Formula, Space group, Case, Functional, Remark, Result
Ni at the Σ17 (530)[001] symmetric tilt grain boundary in bcc Mo, -, "most stable site, one solute atom per 0.87 nm²", DFT-r2SCAN, -, distance from the Ni solute to the nearest Mo atom 2.43 angstrom; Bader charge of the Ni solute -0.64 e; atomic volume of the Ni solute (Voronoi) 15.2 Å³
Al(EtCp)(CH3)2 adsorbed on Al-terminated Ni2Al3(10-11), -, -, r2SCAN+rVV10//rev-vdW-DF2, "the same calculation in rev-vdW-DF2 missed its lab check on binding energies; an adsorbate's ring lies on the surface, and has nearly left its metal", "adsorption Gibbs free energy ΔG_ads(T, p) at T = 200 °C and p = 10 Pa, harmonic approximation -0.68 eV; adsorption Gibbs free energy ΔG_ads(T, p) at T = 300 °C and p = 10 Pa, harmonic approximation -0.38 eV; adsorption Gibbs free energy ΔG_ads(T, p) at T = 400 °C and p = 10 Pa, harmonic approximation -0.08 eV"
V_O–2H complex near the o-HfO2(100)/a-SiO2 interface, -, offset 0.7 Å from interface no. 1 toward the interior of the orthorhombic HfO2, DFT-r2SCAN, one site in one model; shallow levels aren't counted; the passivant doesn't stay bonded at the defect; a charge that is stable in HSE06 wasn't tried in r2SCAN; its depth differs with its charge, favoured charge state with the Fermi level at the valence band edge of orthorhombic HfO2 4 e; most stable charge state for EF at the conduction band minimum of orthorhombic HfO2 0.00 e
product adduct in the gas-phase ligand-exchange reaction of ReCl5 with SiH2Cl2 to give ReHCl4 and SiHCl3, -, triplet state, PBE0-D3(BJ)//ωB97X-D3(BJ), not checked against measurements; strong spin-orbit coupling is left out, enthalpy relative to the separated reactants at 298 K -40.9 kJ mol⁻¹
pristine monoclinic HfO2(001), -, "Cl atom (in Cl4Ta; bonded to Ta; one of 2 alike) of reacted TaCl5 (split into Cl4Ta (on Hf and O) and Cl (on Hf)), adsorption density 0.95 nm⁻²", HSE06 ΔSCF on r2SCAN+rVV10 geometries, "its lab check passed, but had no case like this; the surface is metastable, as it has a lower form; other products may be lower", "Cl 2p3/2 BE (vs. E_vac of the adsorbate-free surface, one-point calibration to experiment) 204.00 eV"
amorphous GaZnO_x (Ga/Zn = 5/1), -, "O atom (bonded to 3 Ga; 2.58 Å from the defect) at an O vacancy (charge 0; the missing O was bonded to 3 Ga; nearest metals Ga at 1.5 Å, Ga at 1.6 Å, Ga at 2.8 Å, Ga at 3.1 Å and Ga at 3.7 Å)", DFT-r2SCAN, such values missed their lab check; a learned potential made the glass, C_Q (e²qQ/h) of ¹⁷O 5.63 MHz; EFG asymmetry parameter η 0.12
Pd in place of one Rh atom 2.3 Å below the Al/Rh-terminated RhAl(110) surface, -, -, r2SCAN+rVV10 on rescaled rev-vdW-DF2 geometries, the same calculation in rev-vdW-DF2 missed its lab check on pure metals, reaction energy ΔE for host + Pd(s) → Pd-substituted host + Rh(s) 0.42 eV; segregation energy relative to the equivalent site 4.3 Å below the surface (negative if this site is favored) -0.26 eV
initially bare 4H-SiC(11-20) slab + 22.4 O nm⁻², -, "removal of one surface atom as CO2(g), 1.07 nm² supercell", HSE06//r2SCAN+rVV10, "not checked against measurements; a lower structure may exist; a rebuilt layer, which a real surface needn't reach; an upper bound", "energy of removal at the most favourable site found, using surface ligands where any are needed 1.10 eV"
surface reaction Mo(CO)5* → Mo(CO)4* + CO* on tetragonal MoSi2(110) (Mo/Si termination), -, -, harmonic transition-state theory on r2SCAN+rVV10//rev-vdW-DF2, "the same calculation in rev-vdW-DF2 missed its lab check on barriers; a ligand is bound by another atom than usual; the barrier may be far too high, as the path may not begin at the reactant's lowest pose; no saddle, as the path falls straight to the products", base-10 logarithm of the per-site reverse rate constant in s⁻¹ at 300 °C and unit coverages 0.1
reaction Ti(cyclo[CCHCHCHCH])(Cp)* → Ti(Cp)* + cyclo[CCHCHCHCH]* on Si/Ti-terminated Ti5Si3(0001), -, -, r2SCAN+rVV10//rev-vdW-DF2, "the same calculation in rev-vdW-DF2 missed its lab check; run without spin, with rev-vdW-DF2's change with spin added; the program warned about an electronic state; an adsorbate's ring lies on the surface, and has nearly left its metal; the path may rise further; only an estimate, as no saddle converged", reaction barrier measured from the adsorbed reactant 0.66 eV
gaseous Al(acac)3, -, from the P21/c structure with 4 formula units per primitive unit cell, rev-vdW-DF2, -, lowest harmonic wavenumber 13 1/cm
RuAl(110) with 1.0 Br per nm² on its terrace, -, "etch step *Ru + *Br → RuBr(g) (the Ru is an adatom, and takes Br from the terrace), 1.00 nm² cell", r2SCAN+rVV10, not checked against measurements; its electronic state is in doubt; r2SCAN+rVV10's magnetism here may be an artefact; the open-shell product is less sure, desorption energy of the product molecule 5.36 eV
SnS2, P-3m1, "1T polytype, pulled in tension in the [2-1-10] direction, other stresses relaxed", rev-vdW-DF2, past the first instability in r2SCAN+rVV10, σ_true at 17.5% tensile strain 9.60 GPa; σ_true at 20% tensile strain 10.1 GPa; σ_true at 22.5% tensile strain 10.4 GPa; σ_true at 25% tensile strain 10.6 GPa; σ_true at 27.5% tensile strain 10.7 GPa; σ_true at 30% tensile strain 10.6 GPa
wurtzite-structure ZnO with 12.5% cation-site occupancy by yttrium and 6.25% charge-compensating metal-site vacancies, -, "zero pressure, one Zn39Y6O48 SQS", DFT-r2SCAN, not checked against measurements, "longitudinal bulk acoustic wave velocity along the c axis, open circuit 6.08 km s⁻¹"
CrF3 (bulk), R-3c, etch reaction CrF3(s) + 2 Hacac(g) → CrF(acac)2(g) + 2 HF(g), rev-vdW-DF2//r2SCAN+rVV10, only r2SCAN+rVV10 has a lab check's verdict, overall energy of reaction per atom etched 1.57 eV
amorphous InGaZnO_x (In/Ga/Zn molar ratio 3/2/1), -, "O atom (bonded to 2 In and 1 Ga; 2.92 Å from the defect) at interstitial H (charge -1; as a hydroxyl; nearest metals Ga at 2.4 Å, Ga at 2.5 Å, In at 2.6 Å, In at 2.9 Å and Ga at 3.3 Å)", DFT-r2SCAN, "not checked against measurements; a learned potential made the glass; metals trap two of the electrons, and in HSE06 such forms are almost never as stable as charge +1; without the cell's charged background, about 0.2 eV higher per unit of positive charge; with the core hole its sign may differ", initial-state O 1s binding energy relative to the average for oxygen in the defect-free film -0.56 eV; initial-state O 1s core-level binding energy shift relative to the same atom in the defect-free structure 0.20 eV